HgGa4As4Se (R3m) / r²SCAN+rVV10 with HSE06 band edges / p type limit above valence band 0.53 eV / n type limit below conduction band 0.06 eV
BaLa2Sc2O7 (P42/mnm) / r²SCAN with HSE06 band edges / p type limit above valence band 0.91 eV / n type limit below conduction band 0.42 eV
AgInTeS (Cc) / r²SCAN+rVV10 with HSE06 band edges / p type limit above valence band 0.13 eV / n type limit below conduction band 0.07 eV
3C-carborundum / r²SCAN with HSE06 band edges / p type limit above valence band -0.60 eV / n type limit below conduction band -2.34 eV
Ba2Sn3O8 (C2/m) / r²SCAN with HSE06 band edges / p type limit above valence band 0.96 eV / n type limit below conduction band -0.49 eV
kyanite-type Al2GeO5 (P-1) / r²SCAN with HSE06 band edges / p type limit above valence band 1.90 eV
Ba2MgGe2O7 (P-421m) / r²SCAN with HSE06 band edges (remark: only lower bounds) / p type limit above valence band 1.75 eV / n type limit below conduction band 0.28 eV
magnesium tellurite molybdate (P2_12_12) / r²SCAN+rVV10 with HSE06 band edges / p type limit above valence band 1.32 eV / n type limit below conduction band 0.80 eV
chalcopyrite lithium aluminum ditelluride / r²SCAN+rVV10 with HSE06 band edges / p type limit above valence band 0.28 eV / n type limit below conduction band 0.86 eV
barium titanium oxide (Amm2) / r²SCAN with HSE06 band edges (remark: By its imaginary polar vibration the perfect crystal would distort at 0 K, and these numbers are for the undistorted form) / p type limit above valence band 1.04 eV / n type limit below conduction band -0.67 eV
TaI2Cl3 (P-1) / r²SCAN+rVV10 with HSE06 band edges (remark: only lower bounds) / p type limit above valence band 0.32 eV / n type limit below conduction band -1.12 eV
Ca3VN3 (Cmcm) / r²SCAN with HSE06 band edges / p type limit above valence band -0.15 eV / n type limit below conduction band -0.54 eV
Cd2SnSiAs4 (I-4) / r²SCAN+rVV10 with HSE06 band edges / p type limit above valence band 0.01 eV / n type limit below conduction band -0.31 eV
TiFeRuSi (F-43m) / r²SCAN with HSE06 band edges / p type limit above valence band -0.52 eV / n type limit below conduction band 0.75 eV
CuHg2InS4 (Pmn2_1) / r²SCAN with HSE06 band edges / p type limit above valence band 0.46 eV / n type limit below conduction band -0.23 eV
YWB4 (Pbam) / r²SCAN with HSE06 band edges / p type limit above valence band -1.66 eV / n type limit below conduction band -1.12 eV
ZrAuIn (F-43m) / r²SCAN with HSE06 band edges / p type limit above valence band -0.24 eV / n type limit below conduction band -0.75 eV
3R β-copper thiocyanate (R3m) / r²SCAN with HSE06 band edges / p type limit above valence band -0.60 eV / n type limit below conduction band 2.21 eV
sodium metagallate (Pna2_1) / r²SCAN with HSE06 band edges (remark: only lower bounds) / p type limit above valence band 1.08 eV / n type limit below conduction band -1.04 eV
Lu2WO6 (P2/c) / r²SCAN with HSE06 band edges / p type limit above valence band 1.59 eV
BaSr2As2 (P-3m1) / r²SCAN+rVV10 with HSE06 band edges / p type limit above valence band 0.59 eV
AlN (F-43m) / r²SCAN with HSE06 band edges / p type limit above valence band 0.34 eV / n type limit below conduction band -1.64 eV
LiAlSi2O6 (C2/c) / r²SCAN with HSE06 band edges (remark: only lower bounds) / p type limit above valence band 1.33 eV
Zn2Sn2As3P (C2) / r²SCAN+rVV10 with HSE06 band edges / p type limit above valence band -0.16 eV / n type limit below conduction band -0.11 eV
SrLaMgTaO6 (Pc) / r²SCAN with HSE06 band edges / p type limit above valence band 2.15 eV / n type limit below conduction band 1.19 eV
ordered AlSb0.5As0.5 (P-4m2) / r²SCAN+rVV10 with HSE06 band edges / p type limit above valence band -0.49 eV / n type limit below conduction band -0.63 eV
calcium metavanadate (C2/m) / r²SCAN with HSE06 band edges (remark: only lower bounds) / p type limit above valence band 1.99 eV / n type limit below conduction band 0.38 eV
yttrium metaborate (Ibam) / r²SCAN with HSE06 band edges (remark: only lower bounds) / p type limit above valence band 1.00 eV / n type limit below conduction band 2.02 eV
Tb2S3 (Pnma) / r²SCAN with HSE06 band edges / p type limit above valence band 0.08 eV / n type limit below conduction band -1.52 eV
hafnium dioxide (Pca2_1) / r²SCAN with HSE06 band edges / p type limit above valence band 0.96 eV / n type limit below conduction band 0.37 eV
Sr6SnO8 (Fm-3m) / r²SCAN with HSE06 band edges / p type limit above valence band 1.52 eV / n type limit below conduction band 0.02 eV
Cu2HgSiSe3S (Cm) / r²SCAN with HSE06 band edges / p type limit above valence band 0.08 eV / n type limit below conduction band 0.29 eV